Computed values

## NbCrSeS3, two-dimensional (2D) nanosheet
DFT (PBEsol) results
remark: doubtful: the cell and its end members may not have kept one structure
alloy formation energy referenced to the corresponding CrNbSe4 and CrNbS4 sheets: -2.503 meV atom⁻¹